* interstitial O near the Si(001)/HfO2 interface, 0.6 Å into the Si from interface 2, the lower (001) face of Si against HfO2, bonded to 2 Si at charge +2, bonded to 2 Si at charge 0: hybrid DFT (HSE06) (remark: one site in one model; shallow levels aren't counted) stable charge state q for EF = EV (Si) 2 e, q at EF = E_CBM of Si 0.00 e
* an O vacancy with added N near the interface of SiO2 on Si(001) (model 3), 0.3 Å into the Si from interface 1: TASK (remark: one site in one model; shallow levels aren't counted; includes a wider rearrangement of the stack; its depth differs with its charge) stable charge state q for EF = EV (Si) 1 e, q at EF = E_CBM of Si -1 e
* interstitial H near the interface of ZrO2/SiO2 on Si(001), 1.0 Å into the amorphous ZrO2 from interface 3, the second interface of SiO2 with ZrO2, bonded to 1 O at charge +1, bonded to 2 Zr at charge -1: DFT (r2SCAN) (remark: one site in one model; shallow levels aren't counted; its depth differs with its charge) stable charge state q for EF = EV (Si) 1 e, q at EF = E_CBM of Si -1 e
* Si vacancy near the interface of a HfO2/SiO2 stack on Si(110), 6.5 Å into the Si from interface 1, the upper (110) face of Si against SiO2, at a site bonded to 4 Si: HISS (remark: one site in one model; shallow levels aren't counted; a nearby site is lower; a lower state of another sort isn't counted; a broken-symmetry spin state) stable charge state q for EF = EV (Si) 1 e, q at EF = E_CBM of Si -2 e
* interstitial H near the Si(001)/Si3N4 interface, 0.4 Å into the amorphous Si3N4 from interface 1, bonded to 1 N at charge +1, bonded to 1 Si at charge -1: TASK (remark: one site in one model; shallow levels aren't counted; its depth differs with its charge) stable charge state q for EF = EV (Si) 1 e, q at EF = E_CBM of Si -1 e